Simulation summary

| formula | symmetry | system | method | remark | ΔE vs. Cm order [meV atom⁻¹] |
|---|---|---|---|---|---|
| V₃TaB₄ | Cm | ordered Imm2 structure | BEEF-vdW | doubtful: it includes the strain energy of another functional's geometry | -3.583 |
| ordered Al₀.₂₅In₀.₇₅Se | P1 | P1 ordered phase, 50% dissimilar pairs | r2SCAN+D3(BJ) | - | -9.823 |
| ordered GaSe₀.₂₅S₀.₇₅ | C2/m | C2/m ordered phase, 50% dissimilar pairs | SCAN+rVV10 | doubtful: it includes the strain energy of another functional's geometry | -1.439 |
| ZrTi3B2 | P-1 | - | HISS | doubtful: it includes the strain energy of another functional's geometry | -23.03 |
| CdNa₂SiSeS₃ | Cmc2₁ | - | HSE06 hybrid DFT | - | -1.227 |
| Cd₄Se₂STe | P1 | P1 ordered phase, 60% dissimilar pairs | r2SCAN meta-GGA | - | -3.858 |
| Ge₂Bi₂Te₅ | P1 | P1 ordered phase, 44% dissimilar pairs | DFT-LDA | doubtful: it includes the strain energy of another functional's geometry | -10.05 |
| HgCu₂GeSe₃Te | Aem2 | - | BEEF-vdW | doubtful: it includes the strain energy of another functional's geometry | 1.102 |
| Al₂La₂SrGe₄ | P1̄ | ordered P1̄ structure | optPBE-vdW | doubtful: it includes the strain energy of another functional's geometry | -4.533 |
| BiSbS₄ | P1̄ | - | r2SCAN+D3(BJ) | - | 5.179 |
| SnSr₂Ba₂S₅ | P1 | P1 ordered phase, 56% dissimilar pairs | vdW-DF2 | doubtful: it includes the strain energy of another functional's geometry | -7.540 |
| HfZr3Si8 | P-1 | - | HSE12 | doubtful: it includes the strain energy of another functional's geometry | 0.054 |
| GaCdCuS₃ | Cc | P1 ordered phase, 71% dissimilar pairs | HSE12 | doubtful: it includes the strain energy of another functional's geometry | 0.627 |
| SrBaNa₂B₂O₆ | C2/m | C2/m ordered phase, 40% dissimilar pairs | SCAN+rVV10 | doubtful: it includes the strain energy of another functional's geometry | -0.355 |
| ordered Mg₀.₅Hg₀.₅Se | Cc | - | r2SCAN meta-GGA | - | 0.194 |
| PdCo₃Fe | P1̄ | P1̄ ordered phase, 75% dissimilar pairs | r2SCAN meta-GGA | doubtful: it includes the strain energy of another functional's geometry | -24.40 |